formula	system	functional	remark	activation barrier with respect to the separately adsorbed reactants [eV]
surface step CH3C(C)CHC(CH3)CH2O* + O* → CH3C(C)CHC(CH3)CHO* + OH* on the (0001) face of ruthenium	-	optB88-vdW//rev-vdW-DF2	the same calculation in rev-vdW-DF2 missed its lab check	1.81
surface step MoHOCl3* + H* → MoOCl3* + H2* on the (110) face of molybdenum	-	rev-vdW-DF2	this method missed its lab check; only an estimate, as no saddle converged	0.97
elementary step *Zn(C2H5)2 + *IrCl(CO)3 → *Zn(C2H5)2Cl + *Ir(CO)3 on the Ir(111) surface	-	optB88-vdW//rev-vdW-DF2	the same calculation in rev-vdW-DF2 missed its lab check; a reactant or product has no intact minimum; further bonds break past the saddle; the top lies below the separated reactants or products	-0.03
the reaction Rh(acac)(CO)2* + O* → Rh(CO)2* + CH3C(O)2CHC(CH3)O* on Rh(111) precovered with 5.1 O per nm²	1.57 nm² cell, acac: acetylacetonate	rev-vdW-DF2	this method missed its lab check on clean surfaces' barriers; the barrier may be too low, as DFT didn't follow the whole path; DFT didn't follow the whole path	1.71